crystal; symmetry; case; functional; remark; result
D022-Ga3Ti; -; -; r2SCAN + Boltzmann transport with electron-phonon scattering; this method missed its lab check on Hall coefficients for a constant mean free path; "295 K ordinary Hall coeff. (low field, B along a, − for electrons, + for holes) -0.141 ×10⁻¹⁰ m³/C; low-field ordinary Hall coefficient R_H at 295 K for B ∥ c 1.84 ×10⁻¹⁰ m³/C; direction-averaged initial slope dρ_H/dB of the ordinary Hall resistivity at 295 K (negative if electron-like) 0.518 ×10⁻¹⁰ m³/C; 295 K Hall mobility calculated from directional means (phonon scattering only) 4.4 cm2/V·s"
Ge3Y5; No. 193; r2SCAN structure; PBEsol + Boltzmann transport with a constant mean free path; the same calculation in r2SCAN missed its lab check; "295 K ordinary Hall coeff. (low field, B along a, − for electrons, + for holes) -9.40 ×10⁻¹⁰ m³/C; low-field ordinary Hall coefficient R_H at 295 K for B ∥ c -29.4 ×10⁻¹⁰ m³/C; direction-averaged initial slope dρ_H/dB of the ordinary Hall resistivity at 295 K (negative if electron-like) -16.1 ×10⁻¹⁰ m³/C"
AuCdSr; No. 62; r2SCAN structure, axes b < a < c; LAK + Boltzmann transport with a constant relaxation time; the same calculation in r2SCAN missed its lab check on Hall coefficients for a constant mean free path; "295 K ordinary Hall coeff. (low field, B along a, − for electrons, + for holes) 4.41 ×10⁻¹⁰ m³/C; ordinary Hall coefficient R_0 at 295 K in a weak field parallel to b (negative for electron-like carriers) -4.48 ×10⁻¹⁰ m³/C; low-field ordinary Hall coefficient R_H at 295 K for B ∥ c 0.717 ×10⁻¹⁰ m³/C; direction-averaged initial slope dρ_H/dB of the ordinary Hall resistivity at 295 K (negative if electron-like) 0.216 ×10⁻¹⁰ m³/C"
ScIr3B4; P63/m; r2SCAN structure; LAK + Boltzmann transport with a constant mean free path; the same calculation in r2SCAN missed its lab check; "295 K ordinary Hall coeff. (low field, B along a, − for electrons, + for holes) 33.3 ×10⁻¹⁰ m³/C; low-field ordinary Hall coefficient R_H at 295 K for B ∥ c 14.0 ×10⁻¹⁰ m³/C; direction-averaged initial slope dρ_H/dB of the ordinary Hall resistivity at 295 K (negative if electron-like) 26.8 ×10⁻¹⁰ m³/C"
RuSiZr; No. 189; r2SCAN structure; LAK + Boltzmann transport with a constant relaxation time; "the same calculation in r2SCAN missed its lab check on Hall coefficients for a constant mean free path; so anisotropic that a polycrystal's value can lie far from the mean"; "295 K ordinary Hall coeff. (low field, B along a, − for electrons, + for holes) -0.929 ×10⁻¹⁰ m³/C; low-field ordinary Hall coefficient R_H at 295 K for B ∥ c -7.89 ×10⁻¹⁰ m³/C; direction-averaged initial slope dρ_H/dB of the ordinary Hall resistivity at 295 K (negative if electron-like) -3.25 ×10⁻¹⁰ m³/C"
NbPdSi; No. 62; r2SCAN structure, axes b < a < c; HSE06 + Boltzmann transport with a constant mean free path; the same calculation in r2SCAN missed its lab check; "295 K ordinary Hall coeff. (low field, B along a, − for electrons, + for holes) -3.60 ×10⁻¹⁰ m³/C; ordinary Hall coefficient R_0 at 295 K in a weak field parallel to b (negative for electron-like carriers) -4.38 ×10⁻¹⁰ m³/C; low-field ordinary Hall coefficient R_H at 295 K for B ∥ c -2.08 ×10⁻¹⁰ m³/C; direction-averaged initial slope dρ_H/dB of the ordinary Hall resistivity at 295 K (negative if electron-like) -3.35 ×10⁻¹⁰ m³/C"
Ga3Ta; No. 139; r2SCAN structure; r2SCAN + Boltzmann transport with a constant mean free path; "this method missed its lab check; the mean Hall coefficient's sign depends on the scattering that is assumed; the bands' parts of the mean Hall coefficient nearly cancel, so unequal scattering could change even its sign"; "295 K ordinary Hall coeff. (low field, B along a, − for electrons, + for holes) -15.8 ×10⁻¹⁰ m³/C; low-field ordinary Hall coefficient R_H at 295 K for B ∥ c 16.2 ×10⁻¹⁰ m³/C; direction-averaged initial slope dρ_H/dB of the ordinary Hall resistivity at 295 K (negative if electron-like) -5.16 ×10⁻¹⁰ m³/C"
As4Rh6Sr; No. 187; r2SCAN structure; LAK + Boltzmann transport with a constant mean free path; "the same calculation in r2SCAN missed its lab check; a component's sign depends on the scattering that is assumed"; "295 K ordinary Hall coeff. (low field, B along a, − for electrons, + for holes) -1.31 ×10⁻¹⁰ m³/C; low-field ordinary Hall coefficient R_H at 295 K for B ∥ c 0.146 ×10⁻¹⁰ m³/C; direction-averaged initial slope dρ_H/dB of the ordinary Hall resistivity at 295 K (negative if electron-like) -0.822 ×10⁻¹⁰ m³/C"
B2GeMg2Rh5; No. 127; r2SCAN structure; PBEsol + Boltzmann transport with a constant mean free path; the same calculation in r2SCAN missed its lab check; "295 K ordinary Hall coeff. (low field, B along a, − for electrons, + for holes) 11.8 ×10⁻¹⁰ m³/C; low-field ordinary Hall coefficient R_H at 295 K for B ∥ c 9.17 ×10⁻¹⁰ m³/C; direction-averaged initial slope dρ_H/dB of the ordinary Hall resistivity at 295 K (negative if electron-like) 10.9 ×10⁻¹⁰ m³/C"
B2La3N3Ni2; No. 139; r2SCAN structure; PBEsol + Boltzmann transport with a constant relaxation time; "the same calculation in r2SCAN missed its lab check on Hall coefficients for a constant mean free path; so anisotropic that a polycrystal's value can lie far from the mean"; "295 K ordinary Hall coeff. (low field, B along a, − for electrons, + for holes) -4.99 ×10⁻¹⁰ m³/C; low-field ordinary Hall coefficient R_H at 295 K for B ∥ c -1.76 ×10⁻¹⁰ m³/C; direction-averaged initial slope dρ_H/dB of the ordinary Hall resistivity at 295 K (negative if electron-like) -3.91 ×10⁻¹⁰ m³/C"
Cu4KSe3; No. 123; r2SCAN structure; PBEsol + Boltzmann transport with a constant relaxation time; "the same calculation in r2SCAN missed its lab check on Hall coefficients for a constant mean free path; so anisotropic that a polycrystal's value can lie far from the mean"; "295 K ordinary Hall coeff. (low field, B along a, − for electrons, + for holes) 11.8 ×10⁻¹⁰ m³/C; low-field ordinary Hall coefficient R_H at 295 K for B ∥ c 2.11 ×10⁻¹⁰ m³/C; direction-averaged initial slope dρ_H/dB of the ordinary Hall resistivity at 295 K (negative if electron-like) 8.58 ×10⁻¹⁰ m³/C"
NaO4Pd3; No. 223; r2SCAN structure; PBEsol + Boltzmann transport with a constant relaxation time; the same calculation in r2SCAN missed its lab check on Hall coefficients for a constant mean free path; normal Hall coefficient at 295 K (low field, negative for n-type conduction) 1.58 ×10⁻¹⁰ m³/C